DFT results

| formula | case | functional | remark | q_Bader of the reacting Ti atom at the transition state [e] | q_Bader of the reacting N atom at the transition state [e] | q_Bader of the reacting C atom at the transition state [e] | q_Bader of the reacting H atom at the transition state [e] |
|---|---|---|---|---|---|---|---|
| bare (100) face of TiN | reaction SiMe2(nOct)(NMe2) → C12H28NSi* + H* (by C-H scission, with the H going to the surface's N; SiMe2(nOct)(NMe2) = (dimethylamino)dimethyl(octyl)silane), supercell area of 1.78 nm² | r²SCAN+rVV10 | crowded by its periodic images | 1.86 | -1.74 | -1.15 | 0.35 |